Simulation summary

Q: What does r²SCAN with HSE06 band edges give for a v<sub>Rh</sub> center in BaRh<sub>2</sub>Ge<sub>4</sub>S<sub>6</sub> [Pbca]?
A: The ZPL (e⁻ capture at q = 0) is 1.13 eV, the Franck–Condon shift for electron capture at charge 0 is 0.29 eV, the average phonon energy ⟨ħω⟩ for electron trapping at a defect of charge 0 is 25 meV, the lower-bound Huang-Rhys factor for capture of an electron by the defect with charge 0 is 11.6, the configuration-coordinate crossing-point barrier for electron capture by the 0 charge state is 0.59 eV and the luminescence peak if a centre of charge 0 captures an electron radiatively is 0.83 eV.

Q: What does r²SCAN with HSE06 band edges give for a v<sub>S</sub> center in Cu<sub>2</sub>SiS<sub>3</sub> [Cmc2<sub>1</sub>] (crystallographic site 8b, atomic coordinates (0.16, 0.18, 0.38)) (remark: further charges may be stable)?
A: The ZPL energy for hole capture by the -1 charge state is 1.64 eV, the d<sub>FC</sub> (hole capture, initial charge state -1) is 0.37 eV, the average phonon energy for hole capture in charge state -1 is 26 meV, the classical energy barrier for hole capture by multiphonon emission at charge -1 is 1.08 eV, the photoluminescence peak energy for radiative recombination of a valence-band hole with the defect in charge state -1 is 1.27 eV and the full width at half maximum of the emission band at 300 K for hole capture at charge -1 is 0.34 eV.

Task: estimate the r²SCAN with HSE06 band edges result for a Co<sub>Al</sub> center in ordered Al<sub>2</sub>CSe<sub>0.5</sub>S<sub>0.5</sub> [I-4].
Answer: ZPL energy for hole capture by the -1 charge state 1.63 eV, d<sub>FC</sub> (hole capture, initial charge state -1) 0.28 eV, average phonon energy for hole capture in charge state -1 60 meV, lower bound on the HR factor for hole capture at charge -1 4.7, classical energy barrier for hole capture by multiphonon emission at charge -1 1.59 eV and photoluminescence peak energy for radiative recombination of a valence-band hole with the defect in charge state -1 1.34 eV

Task: estimate the r²SCAN+rVV10 with HSE06 band edges result for a H<sub>i</sub> center in K<sub>3</sub>Ag<sub>3</sub>As<sub>2</sub> [R-3m].
Answer: ZPL energy for hole capture by the -1 charge state 1.07 eV, d<sub>FC</sub> (hole capture, initial charge state -1) 0.16 eV, photoluminescence peak energy for radiative recombination of a valence-band hole with the defect in charge state -1 0.91 eV and full width at half maximum of the emission band at 300 K for hole capture at charge -1 0.21 eV

Task: estimate the r²SCAN with HSE06 band edges result for a F<sub>Se</sub> center in pyrite-type MgSe<sub>2</sub> (remark: further charges may be stable).
Answer: ZPL (e⁻ capture at q = 0) 1.69 eV, Franck–Condon shift for electron capture at charge 0 0.42 eV, average phonon energy ⟨ħω⟩ for electron trapping at a defect of charge 0 27 meV, lower-bound Huang-Rhys factor for capture of an electron by the defect with charge 0 15.6, configuration-coordinate crossing-point barrier for electron capture by the 0 charge state 0.95 eV and luminescence peak if a centre of charge 0 captures an electron radiatively 1.26 eV

Task: estimate the r²SCAN with HSE06 band edges result for a N<sub>O</sub> center in magnesium selenate (MgSeO<sub>4</sub>) [Pnma] (4c site (0.12, 0.25, 0.79)).
Answer: ZPL (e⁻ capture at q = 0) 2.91 eV and Franck–Condon shift for electron capture at charge 0 2.87 eV

Task: estimate the r²SCAN with HSE06 band edges result for a N<sub>O</sub> center in alpha-PbO2-type germanium dioxide [Pbcn].
Answer: ZPL energy for hole capture by the -1 charge state 2.88 eV, d<sub>FC</sub> (hole capture, initial charge state -1) 1.11 eV, average phonon energy for hole capture in charge state -1 65 meV, lower bound on the HR factor for hole capture at charge -1 17.2, classical energy barrier for hole capture by multiphonon emission at charge -1 0.70 eV and photoluminescence peak energy for radiative recombination of a valence-band hole with the defect in charge state -1 1.77 eV

Task: estimate the r²SCAN+rVV10 with HSE06 band edges result for an Al<sub>Si</sub> center in silicon diselenide (SiSe<sub>2</sub>) [I-42d] (remark: further charges may be stable).
Answer: ZPL (e⁻ capture at q = 0) 2.71 eV